Calculated properties

nickel monoaluminide (NiAl) in Pm-3m, rhenium diffusion via vacancies, on Ni's site, paired with a vacancy of Ni | r2SCAN meta-GGA | magnetic moment of Re (at the transition state): 0 μB | relaxation volume (at the transition state): 5.7 Å³ | shortest Re-Al distance (at the transition state): 2.40 Å